Relaxed structures from a DFT study of these cases:
- an O vacancy with added F near the interface of Al2O3 on In-terminated InP(001)
- an O vacancy near the interface of Al2O3 on In-terminated InP(001)

They can include metastable forms and reference structures, such as a clean host or a free molecule. Learned potentials proposed many of the starting structures, and made any amorphous part.

A periodic cell (Al58FH2In56O98P48, charge -1), relaxed in r2SCAN:
263
Lattice="11.8136 0 0 0 11.8136 0 0.3338 0.4991 31.6408" pbc="T T T"
In 0.4 0.147 0.014
In 6.461 5.611 0.041
O 7.525 10.6 0.017
In 9 3.044 0.24
In 2.701 3.214 0.22
In 11.604 6.188 0.183
In 5.95 0.08 0.332
In 8.816 9.121 0.63
In 2.889 9.139 0.961
P 4.475 4.678 1.534
P 7.372 1.72 1.681
P 7.291 7.423 1.748
P 10.507 10.696 1.714
P 1.465 1.658 1.821
P 10.3 4.629 1.752
P 1.383 7.407 1.833
P 4.505 10.67 2.028
In 5.864 3.22 3.134
In 8.923 0.227 3.152
In 11.792 3.15 3.218
In 3.066 6.053 3.202
In 11.771 9.095 3.214
In 8.823 6.077 3.253
In 5.947 8.975 3.292
In 2.912 0.301 3.39
P 4.492 1.749 4.744
P 10.312 1.706 4.73
P 1.529 4.604 4.678
P 7.347 4.606 4.725
P 10.338 7.57 4.699
P 7.458 10.532 4.666
P 4.413 7.572 4.759
P 1.467 10.515 4.754
In 11.859 6.104 6.146
In 5.961 0.191 6.154
In 11.798 0.212 6.186
In 2.975 3.172 6.218
In 8.844 3.16 6.207
In 5.918 6.103 6.212
In 2.952 9.069 6.227
In 8.893 9.064 6.185
P 10.363 4.643 7.649
P 1.49 1.676 7.669
P 7.397 1.664 7.691
P 4.444 4.641 7.703
P 1.482 7.577 7.684
P 7.403 7.599 7.671
P 10.349 10.538 7.684
P 4.463 10.553 7.663
In 2.976 0.207 9.147
In 11.827 3.16 9.142
In 8.898 6.125 9.135
In 8.884 0.2 9.167
In 5.928 3.159 9.161
In 2.966 6.115 9.163
In 5.924 9.072 9.152
In 11.822 9.061 9.155
P 4.445 1.69 10.634
P 10.37 1.677 10.639
P 1.471 4.656 10.631
P 7.421 4.653 10.619
P 4.462 7.573 10.634
P 10.367 7.578 10.648
P 7.404 10.536 10.64
P 1.479 10.551 10.626
In 5.957 0.24 12.107
In 2.957 3.182 12.086
In 8.91 3.19 12.095
In 5.959 6.118 12.133
In 2.94 9.036 12.065
In 8.879 9.051 12.111
In 11.83 0.198 12.152
In 11.83 6.109 12.162
P 4.438 10.518 13.474
P 7.44 1.743 13.57
P 1.471 1.753 13.584
P 4.455 4.625 13.574
P 10.372 4.613 13.647
P 1.49 7.611 13.628
P 7.466 7.558 13.634
P 10.316 10.527 13.612
In 3.007 12.041 14.911
In 5.976 9.153 14.967
In 8.895 0.274 15.082
In 5.917 3.153 15.079
In 2.976 6.082 15.053
In 11.735 9.008 15.123
In 11.823 3.158 15.196
In 8.914 6.049 15.178
P 4.599 7.553 16.424
P 1.381 10.719 16.363
P 4.614 1.444 16.451
P 7.255 10.749 16.476
P 1.544 4.669 16.606
P 10.393 1.608 16.683
P 7.395 4.553 16.652
P 10.449 7.43 16.736
In 2.945 9.077 17.416
In 8.796 9.112 17.57
In 3.039 2.911 17.682
In 6.293 6.423 17.988
In 0.328 0.387 18.229
In 8.817 2.96 18.185
O 1.448 7.914 18.318
In 5.999 0.33 18.497
In 0.408 6.136 18.465
O 7.265 8.104 18.624
O 1.5 1.996 18.795
O 7.741 1.385 19.156
O 4.434 3.255 19.172
H 9.607 4.063 19.261
O 2.642 10.102 19.256
O 8.585 10.246 19.37
O 3.4 5.951 19.644
O 4.245 0.649 19.749
Al 1.264 8.974 19.702
O 5.593 10.244 19.812
O 0.707 4.562 19.902
Al 7.102 9.297 19.946
Al 4.593 4.76 20.005
O 6.072 5.772 19.98
O 11.362 9.303 19.953
O 11.542 11.747 20.152
Al 1.111 2.883 20.259
Al 3.898 10.816 20.326
Al 10.066 10.659 20.354
O 11.614 6.871 20.572
Al 4.311 2.147 20.807
Al 7.92 1.384 20.975
O 11.386 2.444 20.994
O 2.16 8.24 21.048
O 6.194 2.113 21.149
Al 3.063 6.771 21.11
O 2.583 2.915 21.247
O 9.489 0.433 21.332
Al 0.41 5.465 21.382
O 7.11 8.222 21.404
Al 6.167 6.692 21.541
Al 10.882 8.279 21.451
O 4.74 3.98 21.602
O 9.511 9.504 21.593
O 8.493 3.038 21.682
Al 11.389 0.798 21.868
O 3.054 10.559 21.894
Al 10.229 3.231 22.128
Al 6.643 3.644 22.122
O 2.077 5.631 22.106
O 4.504 6.916 22.12
O 7.269 11.92 22.167
O 4.217 1.031 22.384
O 10.909 4.859 22.412
O 6.9 5.419 22.55
O 1.262 0.852 22.593
Al 3.044 4.071 22.609
O 9.79 7.338 22.617
Al 2.054 9.197 22.566
Al 8.425 8.553 22.703
O 0.24 8.962 22.651
Al 5.896 1.025 22.839
Al 8.902 11.52 23.032
O 10.775 11.44 23.21
Al 2.863 11.868 23.221
O 10.95 2.24 23.412
O 6.457 2.67 23.578
Al 10.258 6.022 23.662
O 1.589 3.723 23.769
O 4.128 4.8 23.846
O 2.869 8.16 23.771
O 8.54 9.961 23.883
Al 11.679 10.167 23.928
Al 1.091 1.999 23.968
Al 3.771 6.619 23.964
O 7.565 7.695 24.063
O 1.628 10.404 24.088
O 8.777 1.126 24.174
Al 7.295 5.977 24.219
O 8.944 5.153 24.426
F 3.91 10.657 24.447
O 6.119 0.457 24.591
O 2.741 1.298 24.587
O 11.752 6.373 24.573
Al 7.276 1.757 24.818
Al 1.181 5.09 24.875
O 5.259 6.807 24.917
Al 10.274 1.63 25.083
Al 2.656 9.31 25.151
Al 8.212 8.948 25.339
O 12.045 1.467 25.43
Al 5.016 4.74 25.388
O 6.787 4.797 25.438
O 2.621 5.937 25.396
O 10.989 9.559 25.422
O 9.474 7.553 25.723
O 6.418 9.584 25.659
Al 11.535 7.826 25.847
O 10.187 3.315 25.944
Al 8.504 4.117 25.9
Al 5.931 11.249 25.996
Al 3.636 1.531 26.078
O 4.548 3.118 26.131
Al 5.478 8.16 26.064
O 7.773 2.502 26.288
O 1.414 8.48 26.256
O 3.853 8.817 26.373
O 9.718 0.446 26.491
O 1.024 4.323 26.48
O 4.504 11.943 26.783
Al 10.316 10.509 26.908
Al 0.719 1.038 27.029
O 8.672 9.667 26.969
Al 2.646 5.158 27.132
O 4.536 5.446 27.078
Al 11.378 3.617 27.234
Al 9.462 6.625 27.206
O 11.229 6.621 27.172
O 12.076 11.218 27.236
O 2.345 1.571 27.337
O 6.64 7.52 27.325
O 8.762 5.023 27.438
O 6.857 12.063 27.357
Al 8.377 1.198 27.564
Al 2.675 8.204 27.674
Al 4.829 3.762 27.882
O 11.482 2.039 28.07
O 2.02 6.532 28.069
Al 5.61 6.388 28.322
Al 7.867 8.748 28.332
O 3.084 3.912 28.408
O 10.937 9.388 28.416
Al 5.332 0.527 28.471
Al 0.388 6.169 28.534
O 4.867 2.209 28.613
O 6.263 4.654 28.611
O 4.259 7.71 28.562
O 8.76 2.623 28.748
O 9.014 7.384 28.689
O 11.664 4.492 28.808
O 2.061 9.629 28.813
Al 0.442 10.444 28.784
Al 7.988 4.213 28.898
Al 3.047 2.046 28.951
O 6.484 9.716 29
O 9.047 12.019 29.026
O 3.665 12.071 29.339
Al 10.413 1.312 29.37
Al 10.216 8.326 29.705
Al 5.287 8.613 29.672
O 11.678 7.14 29.818
O 8.755 9.46 29.883
Al 3.054 10.595 29.943
Al 7.774 10.991 29.858
O 11.672 11.795 29.853
O 6.367 12.178 29.932
O 6.135 7.074 30.003
O 1.723 2.231 30.161
Al 0.494 3.509 30.16
O 8.151 4.765 30.625
O 10.854 2.506 30.739
O 4.231 9.505 30.714
H 4.282 2.886 30.934
O 1.238 4.734 31.212
O 2.061 10.872 31.368
O 10.451 8.251 31.502

A periodic cell (Al58FH2In56O98P48, charge -1), relaxed in r2SCAN:
263
Lattice="11.8136 0 0 0 11.8136 0 0.3338 0.4991 31.6408" pbc="T T T"
In 6.482 5.8 0.031
In 0.597 0.178 0.095
In 8.972 3.019 0.05
In 2.801 3.375 0.21
In 11.448 6.386 0.178
In 6.093 11.819 0.505
In 8.863 9.389 0.744
In 2.994 9.106 1.005
P 10.259 4.658 1.646
P 4.542 4.82 1.564
P 7.427 1.806 1.701
P 7.348 7.595 1.749
P 1.598 1.779 1.837
P 1.357 7.456 1.831
P 10.643 10.826 1.809
P 4.566 10.64 2.131
In 5.914 3.315 3.131
In 8.989 0.348 3.189
In 11.818 3.246 3.151
In 3.053 6.108 3.216
In 8.857 6.143 3.208
In 11.843 9.156 3.275
In 2.981 0.362 3.411
In 5.994 8.993 3.417
P 4.557 1.821 4.748
P 10.381 1.816 4.74
P 1.536 4.65 4.683
P 7.393 4.694 4.723
P 10.366 7.615 4.697
P 7.525 10.607 4.691
P 4.414 7.595 4.807
P 1.53 10.588 4.788
In 6.007 0.253 6.166
In 11.833 0.279 6.192
In 2.999 3.214 6.21
In 8.88 3.239 6.208
In 5.94 6.137 6.237
In 0.066 6.154 6.154
In 8.932 9.109 6.198
In 2.988 9.127 6.265
P 1.522 1.728 7.681
P 7.439 1.729 7.694
P 4.461 4.671 7.712
P 10.39 4.7 7.668
P 1.503 7.624 7.693
P 7.428 7.647 7.677
P 4.505 10.613 7.677
P 10.385 10.591 7.685
In 11.846 3.201 9.149
In 8.911 6.169 9.146
In 2.997 0.247 9.156
In 8.907 0.242 9.165
In 5.946 3.191 9.168
In 2.981 6.149 9.164
In 5.946 9.112 9.16
In 11.839 9.102 9.162
P 4.463 1.723 10.642
P 10.389 1.711 10.641
P 1.489 4.691 10.637
P 7.434 4.687 10.622
P 4.477 7.606 10.632
P 1.496 10.586 10.628
P 7.427 10.576 10.639
P 10.383 7.616 10.654
In 5.967 0.262 12.108
In 2.963 3.206 12.088
In 8.915 3.213 12.094
In 5.96 6.141 12.131
In 2.942 9.055 12.061
In 8.885 9.079 12.112
In 11.835 0.222 12.152
In 11.836 6.133 12.163
P 4.441 10.535 13.464
P 1.475 1.773 13.582
P 7.445 1.763 13.57
P 4.46 4.646 13.574
P 10.375 4.632 13.643
P 1.496 7.629 13.629
P 7.468 7.578 13.625
P 10.321 10.549 13.612
In 3.004 0.236 14.901
In 5.963 9.156 14.955
In 8.885 0.28 15.081
In 5.911 3.162 15.074
In 2.969 6.088 15.054
In 11.727 9.014 15.117
In 11.812 3.163 15.19
In 8.908 6.064 15.166
P 1.382 10.718 16.348
P 4.606 1.45 16.44
P 4.595 7.554 16.422
P 7.235 10.748 16.462
P 7.392 4.562 16.638
P 1.534 4.668 16.599
P 10.382 1.611 16.677
P 10.437 7.437 16.725
In 2.931 9.067 17.409
In 8.768 9.104 17.555
In 3.016 2.899 17.672
In 6.279 6.412 17.985
In 0.311 0.367 18.208
In 8.797 2.963 18.168
O 1.426 7.9 18.297
In 5.971 0.308 18.483
In 0.386 6.118 18.455
O 7.263 8.081 18.637
O 1.477 1.976 18.778
O 7.699 1.397 19.129
O 4.409 3.223 19.168
O 2.614 10.086 19.246
H 9.58 4.044 19.271
O 8.537 10.264 19.333
O 3.358 5.91 19.624
O 4.221 0.622 19.736
Al 1.231 8.967 19.676
O 5.56 10.218 19.808
O 0.671 4.529 19.888
Al 7.076 9.285 19.943
O 11.323 9.268 19.915
Al 4.558 4.728 19.999
O 6.034 5.742 19.969
O 11.53 11.707 20.131
Al 1.083 2.856 20.244
Al 10.032 10.629 20.321
Al 3.862 10.793 20.332
O 11.539 6.811 20.533
Al 4.275 2.116 20.796
Al 7.9 1.378 20.936
O 11.37 2.411 21.002
O 2.093 8.2 21.024
Al 3 6.735 21.083
O 6.166 2.105 21.153
O 2.555 2.877 21.228
O 9.467 0.414 21.286
Al 0.355 5.425 21.37
O 7.024 8.188 21.409
Al 10.817 8.218 21.398
Al 6.098 6.646 21.529
O 9.433 9.413 21.494
O 4.705 3.958 21.602
O 8.463 3.015 21.68
Al 11.386 0.753 21.838
O 2.993 10.514 21.881
Al 10.198 3.197 22.132
O 2.028 5.59 22.087
O 4.437 6.869 22.097
O 7.252 11.899 22.103
Al 6.623 3.62 22.157
O 4.194 0.987 22.365
O 10.86 4.831 22.409
Al 1.979 9.154 22.55
O 1.241 0.808 22.601
Al 3.007 4.03 22.588
O 6.852 5.414 22.57
O 9.742 7.301 22.626
Al 8.354 8.507 22.642
O 11.97 8.891 22.607
Al 5.886 1.017 22.774
Al 8.868 11.527 22.984
O 10.731 11.392 23.14
Al 2.863 11.801 23.258
O 10.904 2.222 23.426
O 6.447 2.613 23.603
O 1.555 3.68 23.738
Al 10.209 5.978 23.684
O 2.783 8.095 23.748
O 4.075 4.744 23.849
O 8.513 9.941 23.783
Al 3.705 6.566 23.931
Al 11.583 10.097 23.872
Al 1.071 1.961 23.956
O 1.499 10.319 24.063
O 8.748 1.076 24.177
Al 7.236 5.984 24.249
O 7.636 7.707 24.15
O 8.884 5.1 24.428
O 3.793 10.623 24.496
O 6.107 12.155 24.484
O 2.73 1.303 24.596
O 11.744 6.293 24.563
O 5.25 6.781 24.804
Al 7.232 1.64 24.855
Al 1.169 5.025 24.861
Al 10.233 1.628 25.095
Al 2.604 9.287 25.111
Al 8.753 8.861 25.186
O 10.777 9.495 25.35
O 12.012 1.447 25.411
Al 4.972 4.669 25.383
O 6.733 4.77 25.443
O 2.581 5.91 25.392
Al 5.169 11.056 25.422
F 6.099 9.564 25.539
O 9.627 7.373 25.664
Al 11.539 7.692 25.848
Al 8.434 4.087 25.921
O 10.137 3.292 26.02
Al 5.378 8.015 26.049
Al 3.633 1.546 26.09
O 4.555 3.078 26.148
O 7.726 2.441 26.307
O 1.33 8.461 26.253
O 3.781 8.701 26.355
O 9.696 0.475 26.509
O 1.014 4.255 26.462
O 8.567 9.636 26.773
O 4.688 12.044 26.756
Al 10.226 10.566 26.913
Al 0.736 0.986 26.975
O 4.483 5.401 27.037
Al 2.6 5.106 27.14
Al 9.43 6.612 27.242
O 11.197 6.564 27.237
O 6.552 7.435 27.221
O 12.059 11.167 27.17
O 2.354 1.494 27.323
Al 11.388 3.588 27.264
O 8.655 5.061 27.433
Al 8.476 1.354 27.706
Al 2.61 8.117 27.668
Al 4.801 3.695 27.913
O 7.128 12.085 28.027
O 11.562 2.002 28.062
O 1.929 6.47 28.072
Al 7.613 8.874 28.161
Al 5.53 6.36 28.308
O 3.055 3.841 28.387
O 10.801 9.484 28.387
O 6.033 9.659 28.528
Al 0.322 6.155 28.631
O 8.856 7.51 28.589
O 4.136 7.555 28.571
Al 5.392 12.21 28.553
O 4.87 2.127 28.66
O 6.152 4.672 28.663
Al 0.451 10.37 28.711
O 11.678 4.452 28.846
O 2.025 9.532 28.826
Al 3.06 1.94 28.948
O 8.593 2.78 28.854
Al 7.881 4.341 28.932
O 9.356 12.196 29.093
O 3.61 11.968 29.255
Al 10.8 1.205 29.472
Al 9.949 8.495 29.625
Al 5.163 8.592 29.561
O 8.42 9.65 29.617
Al 7.852 11.359 29.707
O 11.487 7.185 29.817
O 6.135 7.142 29.937
O 11.955 11.707 29.873
Al 3.024 10.533 29.965
O 1.78 2.203 30.187
Al 0.605 3.537 30.203
O 6.146 11.909 30.204
O 8.133 4.931 30.63
O 4.175 9.402 30.717
O 10.99 2.488 30.765
H 4.347 3.097 30.875
O 1.315 4.803 31.195
O 10.28 8.498 31.379
O 2.177 10.876 31.468
O 8.243 11.482 31.542

A periodic cell (Al58FH2In56O98P48, charge -1), relaxed in r2SCAN:
263
Lattice="11.8136 0 0 0 11.8136 0 0.3338 0.4991 31.6408" pbc="T T T"
In 0.393 0.165 0.018
In 6.436 5.616 0.034
O 7.563 10.653 0.015
In 8.987 3.058 0.229
In 2.702 3.243 0.205
In 11.598 6.198 0.173
In 5.965 0.089 0.373
In 8.82 9.144 0.627
In 2.886 9.161 0.971
P 4.474 4.685 1.543
P 7.379 1.743 1.698
P 10.297 4.638 1.741
P 7.289 7.438 1.729
P 10.512 10.713 1.716
P 1.478 1.679 1.806
P 1.384 7.415 1.823
P 4.51 10.675 2.047
In 5.866 3.237 3.142
In 8.932 0.243 3.156
In 11.797 3.164 3.206
In 3.067 6.066 3.198
In 8.822 6.093 3.236
In 11.774 9.104 3.205
In 5.955 8.975 3.296
In 2.912 0.318 3.387
P 10.326 1.719 4.726
P 4.495 1.759 4.741
P 1.534 4.612 4.669
P 7.356 4.623 4.72
P 10.339 7.58 4.684
P 1.47 10.524 4.744
P 7.467 10.54 4.659
P 4.417 7.577 4.759
In 5.967 0.198 6.143
In 11.864 6.115 6.127
In 11.805 0.218 6.181
In 2.979 3.18 6.211
In 8.852 3.174 6.197
In 5.925 6.111 6.211
In 2.954 9.079 6.218
In 8.9 9.072 6.178
P 10.376 4.654 7.632
P 4.468 10.561 7.646
P 1.499 1.681 7.661
P 7.405 1.672 7.675
P 4.452 4.642 7.695
P 1.482 7.585 7.67
P 7.414 7.606 7.663
P 10.356 10.543 7.677
In 2.986 0.21 9.136
In 11.834 3.168 9.125
In 2.968 6.118 9.142
In 8.918 6.135 9.12
In 5.927 9.079 9.134
In 8.891 0.21 9.154
In 5.938 3.159 9.152
In 11.822 9.061 9.151
P 4.455 1.688 10.627
P 10.379 1.69 10.62
P 7.452 4.647 10.592
P 1.481 4.657 10.615
P 4.466 7.572 10.605
P 1.491 10.549 10.609
P 7.406 10.544 10.616
P 10.37 7.581 10.654
In 2.942 9.022 12.045
In 5.97 0.238 12.1
In 11.841 0.206 12.119
In 2.963 3.183 12.07
In 8.927 3.195 12.095
In 5.99 6.124 12.078
In 8.864 9.061 12.102
In 11.845 6.101 12.154
P 4.449 10.498 13.449
P 4.517 4.613 13.515
P 7.459 1.736 13.563
P 1.477 1.751 13.571
P 1.492 7.612 13.621
P 7.437 7.566 13.614
P 10.313 10.556 13.566
P 10.375 4.628 13.655
In 3.007 12.006 14.872
In 3.076 6.111 14.958
In 5.963 9.149 14.986
In 8.908 0.268 15.086
In 5.942 3.151 15.069
In 11.651 8.987 15.084
In 11.769 3.105 15.182
In 8.944 6.132 15.173
P 1.347 10.706 16.303
P 4.717 1.319 16.391
P 1.8 4.455 16.427
P 4.552 7.579 16.476
P 7.294 10.711 16.483
P 7.434 4.548 16.624
P 10.408 1.575 16.72
P 10.5 7.425 16.729
In 2.848 9.1 17.464
In 8.83 9.06 17.572
In 3.138 2.657 17.688
In 6.317 6.396 17.945
In 0.402 0.309 18.247
In 8.806 2.921 18.195
O 1.43 7.805 18.353
In 1.471 5.782 18.466
In 6.058 12.064 18.487
O 7.246 8.085 18.602
O 1.495 1.994 18.83
O 7.781 1.302 19.163
O 4.4 3.299 19.173
O 2.468 10.112 19.256
H 9.482 3.989 19.37
O 8.533 10.202 19.4
O 4.272 0.664 19.734
O 3.287 5.946 19.706
Al 1.082 8.687 19.835
O 5.505 10.194 19.777
Al 7.041 9.27 19.917
O 0.727 4.582 19.991
Al 4.575 4.777 20.029
O 5.994 5.84 19.968
O 11.232 9.316 19.971
O 11.49 11.771 20.138
Al 3.792 10.815 20.239
Al 1.123 2.871 20.315
Al 10.005 10.694 20.328
Al 4.462 2.165 20.828
O 11.916 7.144 20.795
Al 7.871 1.434 21.003
O 6.284 2.327 21.005
O 11.361 2.493 21.01
O 2.348 8.346 21.076
Al 3.073 6.805 21.243
O 9.479 0.501 21.337
O 2.602 2.84 21.304
Al 0.405 5.572 21.42
O 7.129 8.241 21.402
O 4.687 4.011 21.616
Al 6.18 6.713 21.553
Al 10.891 8.43 21.582
O 9.502 9.707 21.74
Al 11.316 0.823 21.803
O 8.485 3.065 21.806
O 2.922 10.741 21.841
Al 10.218 3.299 22.146
Al 6.674 3.672 22.138
O 2.081 5.626 22.148
O 7.257 11.873 22.089
O 4.536 6.86 22.159
O 4.393 0.997 22.362
O 10.842 4.959 22.363
O 1.171 0.96 22.548
Al 3.013 4.071 22.609
O 6.872 5.461 22.597
O 9.784 7.449 22.623
Al 2.152 9.284 22.596
Al 8.384 8.631 22.741
O 0.326 9.151 22.666
Al 2.794 0.365 22.931
Al 5.738 11.786 22.93
Al 8.97 11.459 22.966
F 5.169 10.211 23.082
O 10.829 11.517 23.246
O 10.932 2.359 23.458
O 6.342 2.933 23.736
Al 10.16 6.075 23.654
O 1.549 3.76 23.776
O 2.852 8.079 23.756
O 4.121 4.718 23.89
O 8.467 10.036 23.947
O 8.773 1.123 24.049
Al 0.969 2.077 23.962
Al 11.796 10.294 24.002
Al 3.833 6.534 24.097
O 7.61 7.754 24.095
O 1.811 10.366 24.23
Al 7.09 6.101 24.326
O 2.749 1.292 24.485
O 8.853 5.249 24.469
O 6.143 0.389 24.62
Al 7.268 1.729 24.633
O 11.667 6.411 24.562
O 5.356 6.969 24.841
Al 5.328 3.915 24.866
Al 1.123 5.148 24.873
Al 10.215 1.645 25.062
Al 2.414 8.981 25.215
O 12.006 1.425 25.404
O 2.574 5.987 25.377
Al 8.163 8.991 25.376
O 10.982 9.604 25.403
O 6.703 4.814 25.5
O 6.378 9.605 25.744
O 9.449 7.623 25.805
O 10.139 3.322 25.943
Al 8.445 4.129 25.873
Al 11.369 7.816 25.883
Al 3.586 1.408 26.046
O 7.742 2.46 26.145
O 4.567 2.936 26.094
Al 5.416 8.186 26.112
Al 6.012 11.268 26.115
O 3.736 8.791 26.338
O 9.663 0.46 26.442
O 1.25 8.372 26.365
O 0.97 4.357 26.456
O 4.485 11.855 26.745
Al 10.273 10.534 26.901
Al 0.663 1.031 27.016
O 8.629 9.718 26.997
Al 2.656 5.2 27.104
Al 11.337 3.641 27.223
O 4.445 5.513 27.2
O 11.146 6.547 27.179
Al 9.388 6.607 27.241
O 12.012 11.22 27.247
O 2.309 1.493 27.287
O 8.687 5.018 27.43
O 6.605 7.547 27.36
O 6.833 12.12 27.437
Al 8.36 1.251 27.53
Al 4.791 3.811 27.8
Al 2.628 8.198 27.765
O 11.439 2.041 28.044
O 1.987 6.524 28.109
O 3.002 3.85 28.293
Al 5.55 6.386 28.326
Al 7.838 8.765 28.356
O 10.905 9.368 28.405
Al 5.309 0.569 28.523
Al 0.347 6.146 28.525
O 4.828 2.242 28.571
O 6.222 4.653 28.621
O 4.229 7.812 28.565
O 8.682 2.644 28.698
O 8.964 7.388 28.719
O 11.63 4.473 28.813
O 2.018 9.643 28.837
Al 0.396 10.435 28.79
Al 3.007 2.067 28.889
Al 7.925 4.222 28.895
O 6.474 9.754 29.026
O 9.047 12.039 28.996
O 3.646 12.086 29.32
Al 10.423 1.292 29.369
Al 10.191 8.325 29.71
Al 5.274 8.649 29.69
O 11.63 7.117 29.809
O 8.744 9.483 29.894
Al 3.033 10.62 29.95
Al 7.772 11.03 29.859
O 11.658 11.787 29.86
O 6.067 7.083 30.016
O 6.349 12.21 29.973
O 1.695 2.22 30.125
Al 0.481 3.508 30.155
O 8.127 4.772 30.622
O 10.831 2.502 30.724
O 4.219 9.545 30.727
H 4.255 2.988 30.846
O 1.226 4.734 31.202
O 2.059 10.901 31.383
O 10.469 8.286 31.5
